r²SCAN predicts that a neutral missing Ti atom (site 1 of 2) in hexagonal Ti4GeC2P (P-6m2) (32-atom cell, from the pure elements) has a formation enthalpy of 5.65 eV. vdW-DF3-opt2 gives trigonal In3Pd2 (P-3m1) a density of states within about 0.4 eV of the Fermi energy of 0.294 states/eV per atom.